First-principles data

* Ta₃W₃C₅ (No. 8): DFT (r2SCAN) ⟨dNN⟩ (Ta site, 5-fold coordination) 2.207 Å